the PdW2Ta(001) surface (P4/nmm, #129) was studied in r2SCAN, where its surface energy equals 2.02 J/m2.

the Tb2Ge2O7(111) surface (C2/m, #12) was studied in r2SCAN, where its surface energy equals 1.23 J/m2.

Within r2SCAN, the (0001) surface of Bi5NiPd10Te7 (P3m1) is found to have a surface energy of 0.15 J/m2.

Within r2SCAN, the GaLa3C(100) surface (Pnma, #62) is found to have a surface energy of 0.79 J/m2.

Within r2SCAN, the La4O5Te(01-13) surface (P-3m1, #164) is found to have a surface energy of 0.71 J/m2.

The (001) surface of Ca23HgSn4O32 (Cmmm) was studied in r2SCAN, where its surface energy equals 0.80 J/m2.

the AlZr4C2(10-11) surface (P63/mmc, #194) was studied in r2SCAN, where its surface energy equals 1.93 J/m2.

Within r2SCAN+rVV10, the GaBS2(0001) surface (P63mc, #186) is found to have a surface energy of 0.16 J/m2.